First-principles data

| Crystal | Case | Method | Remark | Free-surface segregation energy, ΔE_seg^FS, relative to substitutional solute in bulk W, with the solute where cleavage leaves it (negative = segregation favored) [eV] |
|---|---|---|---|---|
| Zn at the W Σ3 (112) symmetric tilt GB with [1-10] tilt axis (bcc) | solute coverage of one atom per 0.74 nm² | r²SCAN | not checked against measurements | -1.67 |